Computed values

[the calculation of magnetocrystalline anisotropy (cubic symmetry alone, to second order)] C15 YFe2 [Fd-3m, cubic]: self-consistent anisotropy constant K in r2SCAN = 0.00 MJ/m³, self-consistent anisotropy energy per magnetic atom in r2SCAN = 0.000 meV, self-consistent anisotropy field in r2SCAN = 0.0 T, self-consistent bound on the energy product in r2SCAN = 0 kJ/m³, self-consistent magnetic hardness κ in r2SCAN = 0.00
[r²SCAN] MgSi [P21/m]: bulk modulus = 65 GPa
[r2SCAN+rVV10] BiNbO3 [P2_1, monoclinic]: density = 7.35 g/cm³, energy above competing phases = 45 meV/atom
[r2SCAN+U] copper cobaltite (CuCo2O4) [Imma, orthorhombic]: density = 5.98 g/cm³, energy above competing phases = 46 meV/atom, states at Fermi level = 0.01 per eV per atom